First-principles data

| Crystal | System | Theory | Remark | C_Q (e²qQ/h) of ⁷¹Ga [MHz] |
|---|---|---|---|---|
| low-density amorphous InGaZnO₄ (5.24 g/cm³) | Ga atom (bonded to 4 O; 3.77 Å from the defect) at interstitial H (charge -1; as H on metal; nearest metals Ga at 1.6 Å, Ga at 2.5 Å, In at 2.7 Å, Ga at 3.2 Å and Ga at 3.8 Å) | LAK on r²SCAN geometries | such values missed their lab check; a learned potential made the glass; usually not the lowest form at this charge | 14.1 |